Simulation summary

compound  space group  theory  result
CuSb₃Sn₂  Cc, no. 9  r2SCAN+rVV10  calculated band gap 0.00 eV
As₄CdGa₄Se  R3m, no. 160  perturbation theory (r2SCAN)  clamped-ion permittivity ε∞ used for AMSET transport calculations 10.9